Computed values

LDA gives a boron-on-silicon substitution in PbSiGe₂ in P4̄m2, tetragonal (1/8 substitution) (remark: doubtful: it includes the strain energy of another functional's geometry) a substitution energy E_sub of 1.00 eV.

vdW-DF-C09 gives the (001) face of ZrTiSi₄ in P2/c, monoclinic (4.3 Å thin film) (remark: doubtful: it includes the strain energy of another functional's geometry) a γ_surf of 2.24 J/m2.

GGA-PBEsol predicts that a platinum-on-nickel substitution in Fe₃Co₂Ni in P4/mmm, tetragonal (25% Pt-doped) has a mean density of states in a window of roughly ±0.4 eV centred on E_F of 0.926 states/eV per atom, a spin polarisation of the electronic states near the Fermi level of -60.68 %, a total spin magnetic moment of the cell of 48.36 Bohr magnetons and a largest local magnetic moment (spin contribution) of 2.750 Bohr magnetons.

LDA gives a (110) thin film of CoNiAl₂ (approx. thickness 10 Å, In instead of the outermost Al) a mean density of states in a window of roughly ±0.2 eV centred on E_F of 0.530 states/eV per atom.

GGA-PBE predicts that neutral carbon on the silicon site (site 1 of 3) in TaSi₃C₄ in P3m1, trigonal (calculated in a cell of 32 atoms) has a mean radial shift ⟨Δr⟩ of the defect's first neighbours (negative if inward) of -0.222 angstrom and a displacement d_max of the most displaced host atom of 0.233 angstrom.

GGA-PBEsol gives the (112̄0) face of Ga₄C₃ in R3̄m, rhombohedral (5.1 Å thin film) a work function of 4.44 eV.

BLYP gives the (101̄0) face of wurtzite AlN (16.3 Å thin film) (remark: doubtful: it includes the strain energy of another functional's geometry) a γ_surf of 2.21 J/m2.

PBE0 predicts that a neutral As vacancy (site 2 of 3) in In5PAs3Sb in Cm (30-atom cell) has a largest local magnetic moment (spin contribution) of 0.057 Bohr magnetons.